First-principles data

We ran r²SCAN on B2C2Tb (P4/mbm, #127) and found that its imaginary dielectric function ε2 (interband only) at 0.5 eV is 16, its imaginary dielectric function ε2 (interband only) at 0.75 eV is 15, its imaginary dielectric function ε2 (interband only) at 1 eV is 4.7, its imaginary dielectric function ε2 (interband only) at 1.25 eV is 2.3, its imaginary dielectric function ε2 (interband only) at 1.5 eV is 1.3 and its imaginary dielectric function ε2 (interband only) at 2 eV is 5.3.
When LiLaCd2O4 (Cmcm) is calculated with r²SCAN, the splitting of the top two valence bands is 0.00 eV.
When BiInPd2Ti2 (I-42d, #122) is calculated with r²SCAN, the atomic volume is 20.3 Å³ per atom.
When La2PbPd2 (P4/mbm, #127) is calculated with r²SCAN, the 6s orbital population per Pb atom (occupied states) is 1.6, the occupied Pb 6s band center relative to the Fermi level is -8.76 eV, the 6p orbital population per Pb atom (occupied states) is 2.7 and the occupied Pb 6p band center relative to the Fermi level is -2.08 eV.